1. YbPdSb in F-43m: HSE enthalpy of formation -0.93 eV/atom
2. Mo2Fe3Co2Ni3 in Pm, 1 + 1 superlattice: MACE-MPA-0 (machine-learned potential) polycrystalline shear modulus in the Voigt-Reuss-Hill approximation 79.22 GPa, Young's modulus E in the Hill approximation 208.6 GPa, ν_H 0.317, v_L (polycrystal) 5.682 km/s, polycrystalline shear wave velocity 2.944 km/s, elastic Debye temperature θ_D 430.1 K
3. Co4GaMn2Si in No. 123, m/n superlattice, m = 1, n = 1: DFT-LDA near-Fermi-level density of states (DOS, window half-width ≈ 0.4 eV) 0.536 states/eV per atom, spin polarization near the Fermi level 58.65 %, largest on-site spin moment 2.783 Bohr magnetons
4. Bi2GeHf3Zr3 in No. 143, m/n superlattice, m = 2, n = 2: PET-MAD-S 1.6 (machine-learned potential) polycrystalline shear modulus in the Voigt-Reuss-Hill approximation 42.45 GPa, Young's modulus E in the Hill approximation 112.5 GPa, ν_H 0.325, v_L (polycrystal) 3.917 km/s, polycrystalline shear wave velocity 1.996 km/s, elastic Debye temperature θ_D 235.8 K